glassy Sn-Zr-O (cation ratio Sn:Zr = 70:30) was studied in r2SCAN (remark: a learned potential made the glass), where its ε(0) equals 16.8.